Computed values

r2SCAN+rVV10 shifted to the HSE06 gap run on O13P4W (P-1) finished: photon energy hν at the 1 per micron onset of direct absorption = 3.44 eV, calculated E_onset − Eg = 0.07 eV, photon energy hν at the 10 per micron onset of direct absorption = 3.66 eV, coefficient of direct absorption for 589 nm light = 0.00 per μm, ideal solar cell efficiency for a 0.5 μm thick absorber with direct absorption only = 1.5 %